Computed values

Calculations on Pd$_2$Bi intermetallic [Cmcm] with r2SCAN yield an orbital-resolved DOS at E$_F$ for Pd 4d (eV⁻¹ per Pd atom) of 0.34, an orbital-resolved DOS at E$_F$ for Bi 6s (eV⁻¹ per Bi atom) of 0.098 and an orbital-resolved DOS at E$_F$ for Bi 6p (eV⁻¹ per Bi atom) of 0.52.

With r2SCAN, we obtain for Mg3ZnAl12 [P4/mmm] an orbital-resolved DOS at E$_F$ for Zn 3d (eV⁻¹ per Zn atom) of 0.019 and an orbital-resolved DOS at E$_F$ for Al 3p (eV⁻¹ per Al atom) of 0.30.

With r2SCAN, we obtain for Rh$_2$HfIn intermetallic [P4/mmm] an orbital-resolved DOS at E$_F$ for Rh 4d (eV⁻¹ per Rh atom) of 0.39, an orbital-resolved DOS at E$_F$ for Hf 5d (eV⁻¹ per Hf atom) of 0.33, an orbital-resolved DOS at E$_F$ for In 5s (eV⁻¹ per In atom) of 0.069 and an orbital-resolved DOS at E$_F$ for In 5p (eV⁻¹ per In atom) of 0.22.

With r2SCAN, we obtain for BaAuZn$_2$Sn intermetallic [I4mm] an orbital-resolved DOS at E$_F$ for Ba 5d (eV⁻¹ per Ba atom) of 0.60, an orbital-resolved DOS at E$_F$ for Au 5d (eV⁻¹ per Au atom) of 0.063, an orbital-resolved DOS at E$_F$ for Zn 3d (eV⁻¹ per Zn atom) of 0.006, an orbital-resolved DOS at E$_F$ for Sn 5s (eV⁻¹ per Sn atom) of 0.033 and an orbital-resolved DOS at E$_F$ for Sn 5p (eV⁻¹ per Sn atom) of 0.42.

Calculations on Sn$_4$BiSbTe$_2$ [P2/m] with r2SCAN+rVV10 yield an orbital-resolved DOS at E$_F$ for Sn 5s (eV⁻¹ per Sn atom) of 0.21, an orbital-resolved DOS at E$_F$ for Sn 5p (eV⁻¹ per Sn atom) of 0.28, an orbital-resolved DOS at E$_F$ for Bi 6s (eV⁻¹ per Bi atom) of 0.018, an orbital-resolved DOS at E$_F$ for Bi 6p (eV⁻¹ per Bi atom) of 0.75, an orbital-resolved DOS at E$_F$ for Sb 5s (eV⁻¹ per Sb atom) of 0.024 and an orbital-resolved DOS at E$_F$ for Sb 5p (eV⁻¹ per Sb atom) of 0.60.

Calculations on Zr$_3$NbSb (zirconium niobium antimonide) [C2/m] with r2SCAN yield an orbital-resolved DOS at E$_F$ for Zr 4d (eV⁻¹ per Zr atom) of 1.09, an orbital-resolved DOS at E$_F$ for Nb 4d (eV⁻¹ per Nb atom) of 0.94, an orbital-resolved DOS at E$_F$ for Sb 5s (eV⁻¹ per Sb atom) of 0.024 and an orbital-resolved DOS at E$_F$ for Sb 5p (eV⁻¹ per Sb atom) of 0.17.

Calculations on LuAuAl intermetallic [P$\bar{6}$2m] with r2SCAN yield an orbital-resolved DOS at E$_F$ for Lu 5d (eV⁻¹ per Lu atom) of 0.69, an orbital-resolved DOS at E$_F$ for Lu 4f (eV⁻¹ per Lu atom) of 0.003, an orbital-resolved DOS at E$_F$ for Au 5d (eV⁻¹ per Au atom) of 0.077 and an orbital-resolved DOS at E$_F$ for Al 3p (eV⁻¹ per Al atom) of 0.46.

Calculations on Hf$_{10}$Ge$_7$ (hafnium germanide) [P$\bar{3}$1m] with r2SCAN yield an orbital-resolved DOS at E$_F$ for Hf 5d (eV⁻¹ per Hf atom) of 0.63, an orbital-resolved DOS at E$_F$ for Ge 4s (eV⁻¹ per Ge atom) of 0.006 and an orbital-resolved DOS at E$_F$ for Ge 4p (eV⁻¹ per Ge atom) of 0.094.

With r2SCAN+rVV10, we obtain for ThAsTe [P4/nmm] an orbital-resolved DOS at E$_F$ for Th 6d (eV⁻¹ per Th atom) of 0.16, an orbital-resolved DOS at E$_F$ for Th 5f (eV⁻¹ per Th atom) of 0.15, an orbital-resolved DOS at E$_F$ for As 4s (eV⁻¹ per As atom) of 0.017, an orbital-resolved DOS at E$_F$ for As 4p (eV⁻¹ per As atom) of 0.24, an orbital-resolved DOS at E$_F$ for Te 5s (eV⁻¹ per Te atom) of 0.002 and an orbital-resolved DOS at E$_F$ for Te 5p (eV⁻¹ per Te atom) of 0.039.

With r2SCAN, we obtain for Ca6RhPd5 [Cmmm] an orbital-resolved DOS at E$_F$ for Ca 3d (eV⁻¹ per Ca atom) of 0.24, an orbital-resolved DOS at E$_F$ for Rh 4d (eV⁻¹ per Rh atom) of 0.43 and an orbital-resolved DOS at E$_F$ for Pd 4d (eV⁻¹ per Pd atom) of 0.14.

With r2SCAN, we obtain for TaW$_5$Mo$_2$ intermetallic [Pbam] an orbital-resolved DOS at E$_F$ for Ta 5d (eV⁻¹ per Ta atom) of 0.24, an orbital-resolved DOS at E$_F$ for W 5d (eV⁻¹ per W atom) of 0.30 and an orbital-resolved DOS at E$_F$ for Mo 4d (eV⁻¹ per Mo atom) of 0.39.

With r2SCAN, we obtain for Sr$_4$Ag$_3$Au intermetallic [Pmm2] an orbital-resolved DOS at E$_F$ for Sr 4d (eV⁻¹ per Sr atom) of 0.72, an orbital-resolved DOS at E$_F$ for Ag 4d (eV⁻¹ per Ag atom) of 0.029 and an orbital-resolved DOS at E$_F$ for Au 5d (eV⁻¹ per Au atom) of 0.042.